First-principles data

LAK on r2SCAN geometries gives an O atom (bonded to 2 In and 2 Zn; 3.42 Å from the defect) at an O vacancy holding two H (charge 0; as two H on metals; the missing O was bonded to 3 In and 1 Ga; nearest metals Ga at 1.9 Å, In at 2.3 Å, In at 2.4 Å, In at 2.8 Å and In at 3.6 Å) in low-density a-InGaZnO4 (ρ = 5.53 g/cm³) (remark: such values missed their lab check; a learned potential made the glass; includes a lasting rearrangement of the glass) a quadrupole coupling C_Q of ¹⁷O of 2.50 MHz.

LAK on r2SCAN geometries gives an O atom (bonded to 4 Zn at 1.91 to 2.05 Å) in amorphous In-Zn mixed oxide with a molar In-to-Zn ratio of 1:3 (non-defective cell, melt-quench realization 1) (remark: such values missed their lab check; a learned potential made the glass) a quadrupole coupling C_Q of ¹⁷O of -2.30 MHz.